dielectric-dependent PBE0 gives amorphous Ga<sub>0.8</sub>Y<sub>0.2</sub>O<sub>1.5</sub> on GaN (remark: a learned potential made the glass) a calculated insulator gap of 4.91 eV. dielectric-dependent PBE0 predicts that amorphous Nb<sub>2</sub>Sr<sub>2</sub>O<sub>7</sub> on 4H-SiC (remark: a learned potential made the glass) has a calculated insulator gap of 5.91 eV.